[DFT (r2SCAN)] Pb3ZrTi2O9 (space group No. 25): modulus of rigidity = 43.6 GPa, modulus of elasticity = 113 GPa, Poisson's ratio ν = 0.29, ρ_calc = 7.75 g/cm3, bulk modulus (K) = 69.6 GPa, universal anisotropy index (5G_V/GR + KV/KR − 6) = 3.2
[DFT (r2SCAN)] Ag2V2O7 (space group No. 12): ΔE_hull = 89 meV per atom, atomisation energy per atom = 4.78 eV per atom, ρ_calc = 4.73 g/cm3